Calculated properties

We ran HSE06@PBE on a nanosheet of Ga2SeS and found that its conduction band minimum below the vacuum level is 3.6 eV.
We ran r2SCAN on Ga3Al2As4Sb (R3m) (+0.8% biaxial strain in the (0001) plane) and found that its calculated electronic band gap is 0.4 eV.
We ran PBE on MnFePtNi (Pmmm, no. 47) (-3% uniaxial strain along [100]) and found that its net magnetization is 1.8 μB/atom.
We ran PBE on LuLa4Sc3Si4 (C2/m, no. 12) (-0.5% uniaxial strain along [001]) and found that its density of electronic states g(E) within roughly 0.4 eV on either side of the Fermi level is 1.059 states/eV per atom.
When Pd2InBi (Pmn21, no. 31) is calculated with r2SCAN, the ρ is 11.09 g/cc, the mean nearest-neighbor separation is 2.775 Å, the lattice parameter a is 4.373 Å, the cell length b is 6.432 Å, the cell length c is 5.713 Å and the average Bi-site bond length (6 nearest neighbors) is 2.926 Å.
We ran r2SCAN on Nb3CB2 (Amm2, no. 38) and found that its atomic volume is 12 Å3/atom.
When CsSnI2Br (P4/mmm, no. 123) (Pmmm order) is calculated with PBEsol, the atomic volume is 43 Å3/atom.
We ran PBE+SOC on simple cubic Bi and found that its density of electronic states g(E) within roughly 0.2 eV on either side of the Fermi level is 0.616 states/eV per atom and its ⟨v_F⟩ is 11.53 10⁵ m/s.
When Ga4Al2P5Sb (Cm, no. 8) (+1.6% biaxial strain in the (010) plane) is calculated with RPBE, the calculated electronic band gap is 0.6 eV.
We ran r2SCAN on 3R-CuInO2 (+2.25% biaxial strain in the (0001) plane) and found that its min. optical phonon freq. at Γ (imag. as negative) is 127.2 1/cm.
When RuAsSb (Pmn21) is calculated with PBEsol, the min. optical phonon freq. at Γ (imag. as negative) is 95.96 1/cm.
When Pb2TiRuO6 (I4/m, no. 87) is calculated with PBE, the density of electronic states g(E) within roughly 0.2 eV on either side of the Fermi level is 0.601 states/eV per atom.